- baddeleyite-type hafnia, (Li_i + Lu_Hf) complex, in the q = 0 charge state: r²SCAN (remark: such values missed their lab check) O 1s BE shift vs. the defect-free crystal in the initial-state approximation (single atom 3.3 Å from the defect centre, 3rd highest in value of 3 environments at this distance) -0.22 eV, initial-state O 1s core-level binding energy shift relative to the pristine crystal for an atom 3.3 Å from the defect center (2nd highest value among 3 inequivalent site types at that distance) -0.08 eV, initial-state O 1s core-level binding-energy shift relative to the perfect crystal (single atom 3.3 Å from the defect center, highest value among 3 inequivalent sites at that distance) 0.18 eV, initial-state O 1s core-level binding energy shift relative to the pristine crystal for an atom 3.9 Å from the defect center 0.04 eV, initial-state O 1s core-level binding energy shift relative to the pristine crystal for an atom 4.8 Å from the defect center 0.18 eV, initial-state O 1s core-level binding energy shift relative to the pristine crystal for an atom 5.2 Å from the defect center 0.19 eV